Within HSE06, the (010) surface of PtNiCu3 [Imm2] (3.5 Å film) (remark: doubtful) is found to have an E_vac − EF of 4.5 eV.

Within LDA, Hg₂AlGa₃Se₄ [Cm] is found to have a formation energy per atom of -0.4 eV/atom.